{"compound": "KNaGeF6", "space_group": "F-43m", "system": "O substituting for F, 4.17% O", "method": "HSE06@PBE", "remark": "doubtful", "theoretical widest band gap in the vicinity of the Fermi level [eV]": 3.874}
{"compound": "Ga₄AlAs₅", "space_group": "R3m", "method": "GGA-PBE", "a [angstrom]": 4.074, "unit cell dimension c [angstrom]": 49.88}